Simulation summary

EuF2 in Fm-3m by BLYP -> net moment 2.3 μB per atom
cubic YbP in #225 by optB86b-vdW -> energy of formation -1.3 eV per atom